compound; symmetry; system; method; remark; result
monoclinic InGaZnO4; P2/m; N interstitial (N_i), Ga and Zn ordered in rows, charge 0, spin 1/2, about Cs symmetry, nucleus: In with 6 O at 2.11 to 2.26 Å, 2.93 Å from the atom with the most spin, mean of 2 alike; PBEsol on HSE06 geometries; the isotropic part lacks core polarization; "¹¹⁵In isotropic hyperfine constant 176 MHz; ¹¹⁵In dipolar hyperfine coupling T (A∥ = A_iso + 2T) 9.59 MHz"
4H-SiC(0001) slab with one OH adsorbed on every first-layer Si atom; -; band of the bend of OH bonded to Si (5 modes per cell) at the reacting site after the step O-H* + MoO2Cl2 → O-MoO2Cl* + HCl, 1.0 nm² surface cell; PBEsol; "not checked against measurements; an idealized termination; the product may have lower forms"; IR intensity per cell with the field normal to the surface 21 km/mol
mono-H-terminated Ge(100)-(2×1) (one H bonded to each dimer atom); -; "etch step (*Ge)2GeBr2 + Br(g) → (*Ge)GeBr3 + *Ge• (Br• breaking the Ge-Ge back bond; once the site has reacted with 1 HBr), 1.28 nm² supercell"; r2SCAN+rVV10; "its electronic state is in doubt; the saddle covers only part of the step; without the halogen atom's spin-orbit coupling"; ZPE correction to the transition-state energy (vs. separated reactants) 0.00 eV
wurtzite AlN; P63mc; Ca on Al's site next to Y on Al's site, charge +1, spin 1, about Cs symmetry, nucleus: Al with 4 N at 1.86 to 1.90 Å, 1.9 Å from the atom with the most spin, mean of 2 alike; r2SCAN on HSE06 geometries; -; "²⁷Al quadrupolar coupling constant 5.90 MHz; net spin within the atom's Voronoi cell -0.006 electrons"
single S atom inserted into amorphous TaN; -; avg. over cells, w/o tunneling; r2SCAN + harmonic transition-state theory; "not checked against measurements; the glass itself settled at a site, which makes this unsure; the glass itself settled at a saddle, which makes this unsure; a most stable site has a host atom moved to another place, and a lower one may have been missed; one hop may have a higher saddle; leaves out a cell with no converged saddle; for H in metallic glasses such barriers are mostly above the measured ones; a learned potential made the glass; may be off by several orders of magnitude"; "log₁₀(D/m² s⁻¹) at 25 °C -92.5; log₁₀(D/m² s⁻¹) at 100 °C -75.3; log₁₀(D/m² s⁻¹) at 400 °C -44.8"
hexagonal La2O3; -; vacancy–Ge defect pair (V_La–Ge_La), charge -1, spin 1/2, about C1 symmetry, nucleus: La with 7 O at 2.28 to 2.88 Å, 2.88 Å from the atom with the most spin; HSE06; "this charge is never the stable one; the isotropic part lacks core polarization"; "smallest-magnitude principal value of the ¹³⁹La hyperfine tensor -11.4 MHz; principal ¹³⁹La hyperfine coupling of second-largest magnitude -13.2 MHz; eigenvalue of the ¹³⁹La hyperfine interaction tensor with the largest absolute value -13.8 MHz"
amorphous indium-gallium oxide (2:1 In:Ga); -; "In atom (bonded to 6 O; 3.31 Å from the defect) at interstitial H (charge +1; as a hydroxyl; nearest metals In at 2.5 Å, In at 2.6 Å, In at 2.8 Å, Ga at 2.9 Å and In at 3.0 Å)"; r2SCAN; "not checked against measurements; a learned potential made the glass; includes a lasting rearrangement of the glass; without the cell's charged background, about 0.2 eV higher per unit of positive charge; with the core hole its sign may differ"; "initial-state ΔBE(In 1s) vs. the In mean in the defect-free film -0.15 eV; initial-state In 1s core-level binding energy shift relative to the same atom in the defect-free structure -0.06 eV"
alpha-GaN; -; vacancy–In defect pair (V_Ga–In_Ga), total magnetic moment 3 μB for q = 0 and 2 μB for q = -1; HISS; "the spin is unsure; such values missed their lab check"; "ΔE_rel at q = 0, initial geometry q = -1 0.70 eV; HR factor, q = 0, starting at the q = -1 geometry 18; effective vibrational energy ħΩ of the charge 0 state along the 0/-1 configuration coordinate 35 meV; ΔE_rel at q = -1, initial geometry q = 0 0.73 eV; HR factor, q = -1, starting at the q = 0 geometry 18; effective vibrational energy ħΩ of the charge -1 state along the 0/-1 configuration coordinate 37 meV"
bare Pt(111) surface; -; ordered monolayer of the thiol C12H23F3S (R-SH → RS* + ½ H2, R = 12,12,12-trifluorododecyl), 5 molecules per square nanometre, with 1 in the computational cell; r2SCAN+rVV10 on rev-vdW-DF2 geometries; not checked against measurements; "per-molecule reaction energy ΔEr (from the uncoated surface and gaseous reactant, ΔEr < 0 favorable) -2.55 eV; work function of the surface without the monolayer 5.84 eV"
Mg3CdTe4; P-43m; Pt on Mg's site, an ordered alloy; r2SCAN+rVV10 with HSE06 band edges; "spin-orbit coupling matters here, and is left out; less sure for a partly filled d or f shell; a charge may not be stable; the host's gap may be too narrow"; "(2+/+) defect level above the top of the valence band 0.10 eV; (2+/+) defect level below the bottom of the conduction band 2.65 eV; (-/2-) defect level above the top of the valence band 2.50 eV; (-/2-) defect level below the bottom of the conduction band 0.25 eV"
fluorinated monoclinic ZrO2(-111) surface at a F coverage of 18.0 nm⁻²; -; "top Zr atom (originally bonded to 6 F; already out on the surface, 6.4 Å from its lattice site) carrying 3 Me2amd (the surface has 3 F fewer; Me2amd = N,N'-dimethylacetamidinate), reconstructed surface, 1.33 nm² cell"; r2SCAN+rVV10; "the surface has many rebuilt forms, and lower ones may exist; the surface is metastable, as it has a lower form"; "Bader charge on Zr 2.60 e; net Bader charge of all ligands -1.56 e; outward relaxation of the Zr atom 0.07 Å; minimum bond length of the Zr atom to the surface 2.20 Å; residual coordination number of the Zr atom to the surface 2"
polar Pca2₁ phase of HfO2 with 6.25 cat.% Mg and compensating vacancies on 3.12% of O sites; -; (111) epitaxial film, biaxial strain of -2%, alloy modelled by one Hf30Mg2O62 SQS, spatially uniform switching by oxygen transit through the metal planes, via Pbcm; PBEsol; not checked against measurements; "activation barrier for ferroelectric switching 151.9 meV per formula unit; energy of the switched state relative to the initial state, with the dopant sites unchanged 10.2 meV per formula unit; Ps along c (ΔP/2) 68.3 μC/cm2"
α-cristobalite SiO2(101) with 4.9 single silanols per nm²; -; "etch step (*O)SiF3 + HF(g) + MeOH(g) → *OH + CH3OH(g) + SiF4(g) (HF breaking the last Si-O back bond, with MeOH as the proton's relay; once the site has reacted with 2 HF), 1.63 nm² cell"; HSE06-D3(BJ)//r2SCAN+rVV10 with a CCSD(T) cluster correction; "r2SCAN+rVV10 missed its lab check on barriers; the saddle may be that of another motion"; "Ea (from the adsorbed state) 0.68 eV; ΔE‡ measured from the separated reactants -0.45 eV; activation energy of the reverse reaction starting from the adsorbed products 0.64 eV; effective activation energy Ea,eff (largest rise from any state to any subsequent state, desorption included) 1.11 eV"
MgZn7Se8; F-43m; Ca on Zn's site, an ordered alloy, on the 4b site with 4 Se neighbours at a mean 2.47 Å; r2SCAN with HSE06 band edges; -; single stable charge state of the dopant 0.00 e
amorphous indium-zinc oxide (1:2 In:Zn); -; "In atom (bonded to 5 O and 1 H; to 5 O without the defect; 2.17 Å from the defect) at interstitial H (charge -1; as H on metal; nearest metals Zn at 1.6 Å, Zn at 1.9 Å, In at 2.2 Å, Zn at 3.0 Å and In at 3.4 Å)"; r2SCAN; "not checked against measurements; a learned potential made the glass; usually not the lowest form at this charge; without the cell's charged background, about 0.2 eV higher per unit of positive charge; with the core hole its sign may differ"; "initial-state ΔBE(In 1s) vs. the In mean in the defect-free film 0.00 eV; initial-state In 1s core-level binding energy shift relative to the same atom in the defect-free structure 0.04 eV"
amorphous In-Ga-Zn-O (In:Ga:Zn = 1:4:1); -; "Ga atom (bonded to 5 O; 3.66 Å from the defect) at an O vacancy holding two H (charge 0; as two H on metals; the missing O was bonded to 3 Ga; nearest metals Ga at 2.1 Å, Ga at 2.3 Å, Ga at 2.9 Å, Zn at 3.0 Å and Ga at 3.2 Å)"; HSE06 on r2SCAN geometries; "such values missed their lab check; a learned potential made the glass; includes a lasting rearrangement of the glass"; ⁷¹Ga quadrupolar coupling constant C_Q -11.9 MHz
gaseous AlCl3; -; name: aluminium trichloride; binary-encounter-Bethe (BEB) theory on G0W0 levels//ωB97X-D3(BJ); not checked against measurements; "electron-impact total ionization cross section (TICS) at 200 eV 8.95 Å²; electron-impact total ionization cross section (TICS) at 500 eV 5.07 Å²; electron-impact total ionization cross section (TICS) at 1000 eV 3.03 Å²"
CuAl2; I4/mcm; Ca migration by the vacancy mechanism, on Al's site, paired with a vacancy of Al; r2SCAN; -; "local magnetic moment on Ca in the transition state 0 μB; saddle-point relaxation volume 9.6 Å3; shortest Ca-Cu interatomic distance at the saddle point 2.82 Å; shortest Ca-Al interatomic distance at the saddle point 2.97 Å"
aqueous conversion of [Zr(C3H2O4)2(OH)(H2O)2]⁻ (pentagonal bipyramidal, singlet, ligand bound by 4 carboxyl O) to [Zr(C3H2O4)2(OH)(H2O)]⁻ (octahedral, singlet, ligand bound by 4 carboxyl O); -; "balanced by liquid water; ligand, in any protonation state: malonate"; LC-ωPBE-D3(BJ)/SMD//B3LYP-D4 with no outer waters; not checked against measurements; ΔG⦵ at 25 °C -6.9 kJ/mol
α-AlF3(01-12), five-coordinated site; -; reaction Al(OiPr)2* + F* + iPrOH(g) → Al(OiPr)3* + HF(g) at a top Al atom (originally bonded to 5 F), 1.92 nm² supercell; r2SCAN+rVV10; "not checked against measurements; a state may be metastable"; reaction energy for uptake of the ligand 0.89 eV
reaction SiCl3* → SiCl2* + Cl* on Ni-terminated δ-Ni2Si(100) (axes b < a < c) precovered with 5.7 SiCl per nm²; -; supercell area of 1.05 nm²; harmonic transition-state theory on r2SCAN+rVV10//rev-vdW-DF2; "the same calculation in rev-vdW-DF2 missed its lab check on clean surfaces' barriers; the layer rearranges into a higher form than its reference, and a lower one may exist"; "log10 k_fwd (s⁻¹) at 200 °C 11.0; log10 k_fwd (s⁻¹) at 300 °C 11.3; log10 k_fwd (s⁻¹) at 400 °C 11.5; log10(k_rev/s⁻¹) at 300 °C, per site at unit coverages 8.3"
the reaction Si3H8* → SiH3SiH2* + SiH3* on Si-terminated NbSi2(10-12) precovered with 6.5 Br per nm²; -; 1.53 nm² cell; rev-vdW-DF2; "this method missed its lab check on clean surfaces' barriers; the surface itself rearranges; the layer rearranges into a higher form than its reference, and a lower one may exist; only an estimate, as no saddle converged"; Ea,app (from the gas-phase reactant) 1.70 eV
LiF (100); -; reaction Li(SCH3)* → Li vacancy + Li(SCH3)(g) at a top Li atom (originally bonded to 5 F), 1.18 nm² supercell; r2SCAN+rVV10; not checked against measurements; energy change on desorption of the etch product 3.42 eV
GaP; F-43m; Cu on Ga's site at the P core of the Lomer edge dislocation, Burgers vector 1/2⟨110⟩, line along ⟨110⟩, glide plane (001), core structure: 5/7 ring, one defect per 15.4 Å of line; r2SCAN; "this method missed its lab check in Si; includes the potential of a charged line, which depends on the cell; the crystal between the cell's cores is strongly sheared"; "defect–dislocation interaction energy at defect charge q = -2, with attraction counted as positive 1.27 eV; defect–dislocation interaction energy at defect charge q = -1, with attraction counted as positive 0.90 eV"
HfO2; Pca21; In on Hf's site, charge -2, spin 1/2, about C1 symmetry, nucleus: O with 3 Hf at 2.10 to 2.17 Å and 1 In at 2.26 Å, 2.26 Å from the atom with the most spin; r2SCAN on HSE06 geometries; "this charge is never the stable one; the electron may be partly the host's own"; "¹⁷O quadrupolar coupling constant CQ -0.93 MHz; net spin within the atom's Voronoi cell 0.052 electrons"
otherwise clean In0.25Ga0.75N(10-10); -; "reaction Mg(C5H5)2(g) + NH2* → NH(MgC5H5)* + C5H6(g) (exchange with a surface group; the two bonds swap partners) at a surface Ga atom, a neighbouring N bears H, 1.39 nm² cell"; RPBE//r2SCAN+rVV10; "not checked against measurements; a higher saddle may lie on the way; a lower path may exist; crowded by its periodic images; one random arrangement of the alloy; the saddle covers only a later part of the step; the saddle covers only part of the step"; reverse reaction barrier relative to the adsorbed product state 0.44 eV
surface step Si2H6* + F* → SiH3SiH2* + HF* on the Si/Ti-terminated (131) surface of C54 TiSi2, indexed with a < b < c; -; -; optB88-vdW//rev-vdW-DF2; the same calculation in rev-vdW-DF2 missed its lab check; Ea relative to separately adsorbed reactants 2.20 eV
clean (110) face of GaAs; -; "reaction As(CH3)3(g) → As(CH3)2* + CH3* (dissociative adsorption; As(CH3)2 goes to the As atom and CH3 to the Ga atom) at two bonded surface atoms (bare Ga and bare As), 1.35 nm² supercell"; transition-state theory on r2SCAN+rVV10; "this method missed its lab check on barriers; a higher saddle may lie on the way; a lower path may exist"; "base-10 logarithm of the per-site rate (s⁻¹, per free site) of barrier crossing from the gas at 1 Torr and 400 °C -9.5; base-10 logarithm of the per-site rate (s⁻¹, per free site) of barrier crossing from the gas at 1 Torr and 550 °C -7.5; base-10 logarithm of the per-site rate (s⁻¹, per free site) of barrier crossing from the gas at 1 Torr and 700 °C -6.1; log10[k(400 °C)/s⁻¹], starting from the adsorbed state -5.5; log10[k(550 °C)/s⁻¹], starting from the adsorbed state -2.1; log10[k(700 °C)/s⁻¹], starting from the adsorbed state 0.3"
amorphous In-Ga-Zn-O (In:Ga:Zn = 3:1:2); -; "H atom (neighbours Zn at 1.74 Å (which has 4 O), In at 1.75 Å (4 O); nearest O at 2.24 and 2.38 Å) at interstitial H (charge -1; as H on metal; nearest metals Zn at 1.7 Å, In at 1.8 Å, In at 2.8 Å, In at 2.8 Å and Ga at 3.4 Å)"; r2SCAN; "such values missed their lab check, which had only other elements; a learned potential made the glass; usually not the lowest form at this charge"; "C_Q (e²qQ/h) of ²H 0.070 MHz; electric field gradient asymmetry parameter 0.31"
bare Nb(110) surface; -; ordered monolayer of the carboxylic acid C5H10O2 (R-COOH → RCOO* + ½ H2, R = butyl), 3.72 molecules per square nanometre, with 2 in the computational cell; rev-vdW-DF2; a carboxylate has bent over, and binds through its carbon too; "gauche defect count of the molecular tails 0 per cell; mean number of adsorbate–substrate bonds 8 per molecule; average O–Nb bond length (molecule–surface) 2.22 Å; average C–Nb bond length (molecule–surface) 2.50 Å"
polar orthorhombic (Pca21) HfO2 with Y on 12.5% of the cation sites and compensating vacancies on 3.12% of the O sites; -; (001) film at +2% biaxial strain, one quasi-random Hf28Y4O62 cell, lowest unconstrained path found for polarization reversal in 32 formula units; HSE06 on r2SCAN+rVV10 geometries; not checked against measurements; activation barrier for ferroelectric switching 32.7 meV per formula unit
the reactant complex of the gas-phase ligand exchange SnCl2 + Al(C2H5)3 → Sn(C2H5)Cl + Al(C2H5)2Cl; -; singlet; ωB97M-V//ωB97X-D3(BJ); not checked against measurements; enthalpy at 298 K with respect to the infinitely separated reactants -57.6 kJ/mol